Simulation summary

Compound; Symmetry; Functional; Result
Zr2Fe; I4/mcm; PBE; formation energy -0.15 eV per atom
BiCdO2Cl; P21/m; HSE06; calculated band gap 3.99 eV